tetragonal CoNi₂Si₆ (100) (I4/mmm, no. 139) (d_slab = 5.7 Å) was studied in DFT-r2SCAN, where its electronic DOS in a window of about ±0.2 eV centered on the Fermi energy equals 0.494 states/eV per atom.
Within rev-vdW-DF2, AlN (P-6m2) is found to have a crystallographic density D_x of 2.864 g cm⁻³, an average nearest-neighbor distance of 1.819 Å and an average distance between Al and its 3 nearest neighbours of 1.819 Å. Experiment gives AlN (P63mc) a density of 3.25 g/cm³ (ceramic).
Within DFT (LDA), a neutral Nb vacancy in TaNbO5 (Pm) (28-atom cell) (remark: doubtful: the moment doesn't fit the electron count, so bands are partly filled on this k-mesh) is found to have a total spin magnetic moment of the cell of 0.554 μB and a max. atomic spin moment m_s of 0.241 μB.
rhombohedral GeSb₂SeTe₃ (R3m, no. 160) was studied in rev-vdW-DF2, where its lattice parameter a equals 4.224 Å, its lattice constant c equals 40.44 Å, its crystallographic density D_x equals 6.201 g cm⁻³, its average nearest-neighbor distance equals 2.935 Å and its average interlayer distance d equals 13.48 Å.
A neutral carbon vacancy (V_C) in cubic ZrC (32-site supercell) was studied in DFT-PBE, where its average outward movement of the atoms coordinating the defect site equals 0.082 Å and its greatest distance moved by any host atom equals 0.082 Å.
trigonal Si₃Ge₂Sn (11-20) (P3m1, no. 156) (8.1 Å slab, dangling bonds saturated with H) was studied in HSE06@PBE, where its calculated VBM–CBM gap equals 1.80 eV.
A neutral Te vacancy (site 1 of 3) in Mo2SeTe3 (P3m1) (24-atom cell, from the pure elements) was studied in rVV10, where its formation energy equals 2.46 eV.
hexagonal La₆TiVO₁₂ (P-62m, no. 189) was studied in DFT-PBEsol, where its electronic DOS in a window of about ±0.4 eV centered on the Fermi energy equals 0.522 states/eV per atom, its spin polarization around the Fermi energy equals 20.65 % and its energy of mixing ΔE_mix (reference states: La₃TiO₆ and La₃VO₆, both in space group P-62m) equals -2.930 meV per atom.
Within DFT-PBE, a neutral zirconium vacancy (V_Zr) (4-fold site) in tetragonal Zr₃GeO₈ (I-42m, no. 121) (24-site supercell) (remark: doubtful) is found to have a max. atomic spin moment m_s of 0.641 μB.
Au substituting for Cd (site 7 of 8) in Cd8SSe4Te3 (P3m1) (12.5% Au) was studied in TASK, where its calculated maximum gap around the Fermi energy equals 0.383 eV and its calculated ε(lowest unoccupied) − ε(highest occupied) equals 0.000 eV.
Within DFT-PBEsol, cubic NbC (001) (d_slab = 9.0 Å) is found to have an electronic DOS in a window of about ±0.2 eV centered on the Fermi energy of 0.400 states/eV per atom.
Within DFT-PBEsol, rock-salt LaSb (110) (d_slab = 4.6 Å) is found to have an average nearest-neighbor distance of 3.065 Å, a film thickness measured between the outermost atomic centers of 2.261 Å and a minimum nearest-neighbour distance of 3.065 Å.